Computed values

- Ti3Ga–amorphous Al2O3 interface: r2SCAN (remark: a learned potential made the glass) work function of the separated electrode 3.593 eV, unrelaxed work of adhesion 2.743 J m-2
- CoSi on amorphous HfO2: r2SCAN (remark: a learned potential made the glass) work function of the separated electrode 4.564 eV, unrelaxed work of adhesion 1.492 J m-2
- PtSc–amorphous ZrO2 interface: r2SCAN (remark: a learned potential made the glass) work function of the separated electrode 3.212 eV, unrelaxed work of adhesion 3.244 J m-2
- crystalline Ta3ZrC4–amorphous HfO2 interface, with 4.5 O/nm² at the interface: r2SCAN (remark: a learned potential made the glass) work function of the separated electrode 4.973 eV